First-principles data

Task: estimate the BEEF-vdW result for Nb4AlC3 MAX phase.
Answer: N(E) within ~0.4 eV of EF 0.322 states/eV per atom